{"formula": "SiO2", "sg": "I-4", "xc": "r²SCAN shifted to the HSE06 gap", "absorption threshold for vertical transitions at α = 1 μm⁻¹ [eV]": 9.05, "calculated onset–gap separation (E_onset − E_gap) [eV]": 1.47, "absorption threshold for vertical transitions at α = 10 μm⁻¹ [eV]": 9.54, "α_dir(589 nm) [per μm]": 0.00, "ideal solar cell efficiency for a 0.5 μm thick absorber with direct absorption only [%]": 0.0}
{"formula": "CaMnSnBr6", "sg": "P-31c", "xc": "r²SCAN+U+rVV10 shifted to the HSE06 gap", "absorption threshold for vertical transitions at α = 1 μm⁻¹ [eV]": 3.59, "calculated onset–gap separation (E_onset − E_gap) [eV]": 0.05, "absorption threshold for vertical transitions at α = 10 μm⁻¹ [eV]": 3.82, "α_dir(589 nm) [per μm]": 0.00, "ideal solar cell efficiency for a 0.5 μm thick absorber with direct absorption only [%]": 0.9}
{"formula": "orthorhombic RbBa₂PuBr₈", "sg": "Pmmm", "xc": "r²SCAN+rVV10 shifted to the HSE06 gap", "absorption threshold for vertical transitions at α = 1 μm⁻¹ [eV]": 4.22, "calculated onset–gap separation (E_onset − E_gap) [eV]": 1.23, "absorption threshold for vertical transitions at α = 10 μm⁻¹ [eV]": 5.80, "α_dir(589 nm) [per μm]": 0.00, "ideal solar cell efficiency for a 0.5 μm thick absorber with direct absorption only [%]": 0.2}
{"formula": "BaBr2·H2O", "sg": "Pnma", "xc": "r²SCAN shifted to the HSE06 gap", "absorption threshold for vertical transitions at α = 1 μm⁻¹ [eV]": 5.76, "calculated onset–gap separation (E_onset − E_gap) [eV]": 0.10, "absorption threshold for vertical transitions at α = 10 μm⁻¹ [eV]": 6.43, "α_dir(589 nm) [per μm]": 0.00, "ideal solar cell efficiency for a 0.5 μm thick absorber with direct absorption only [%]": 0.0}
{"formula": "monoclinic PbHf₃O₈", "sg": "P2", "xc": "r²SCAN shifted to the HSE06 gap", "absorption threshold for vertical transitions at α = 1 μm⁻¹ [eV]": 4.03, "calculated onset–gap separation (E_onset − E_gap) [eV]": 0.08, "absorption threshold for vertical transitions at α = 10 μm⁻¹ [eV]": 4.35, "α_dir(589 nm) [per μm]": 0.00, "ideal solar cell efficiency for a 0.5 μm thick absorber with direct absorption only [%]": 0.0}
{"formula": "monoclinic NiFe₂Br₈", "sg": "C2/m", "xc": "r²SCAN+U+rVV10 shifted to the HSE06 gap", "absorption threshold for vertical transitions at α = 1 μm⁻¹ [eV]": 2.82, "calculated onset–gap separation (E_onset − E_gap) [eV]": 0.09, "absorption threshold for vertical transitions at α = 10 μm⁻¹ [eV]": 2.96, "α_dir(589 nm) [per μm]": 0.00, "ideal solar cell efficiency for a 0.5 μm thick absorber with direct absorption only [%]": 6.6}
{"formula": "tetragonal Ra₂NiF₆", "sg": "I4/mmm", "xc": "r²SCAN+U shifted to the HSE06 gap", "absorption threshold for vertical transitions at α = 1 μm⁻¹ [eV]": 6.19, "calculated onset–gap separation (E_onset − E_gap) [eV]": 0.06, "absorption threshold for vertical transitions at α = 10 μm⁻¹ [eV]": 6.23, "α_dir(589 nm) [per μm]": 0.00, "ideal solar cell efficiency for a 0.5 μm thick absorber with direct absorption only [%]": 0.0}
{"formula": "CuCd(SeO3)2", "sg": "P21/c", "xc": "r²SCAN shifted to the HSE06 gap", "absorption threshold for vertical transitions at α = 1 μm⁻¹ [eV]": 4.09, "calculated onset–gap separation (E_onset − E_gap) [eV]": 0.08, "absorption threshold for vertical transitions at α = 10 μm⁻¹ [eV]": 4.36, "α_dir(589 nm) [per μm]": 0.00, "ideal solar cell efficiency for a 0.5 μm thick absorber with direct absorption only [%]": 0.0}